DFT results

formula & system & theory & density of states within about 0.2 eV of the Fermi level [states/eV per atom] \\
\hline
PtMoSeTe$_{3}$ & two-dimensional (2D) nanosheet & DFT (PBEsol) & 0.749 \\